Calculated properties

compound & space group & theory & vt (polycrystal) [km/s] & Debye temperature derived from elastic moduli [K] \\
\hline
B4CoFe3Ni4 & Amm2, no. 38 & PET-OMat-S (machine-learned potential) & 3.727 & 600.6 \\
Al2GaInN6Y2 & P1, no. 1 & SevenNet-0 (machine-learned potential) & 3.330 & 462.5 \\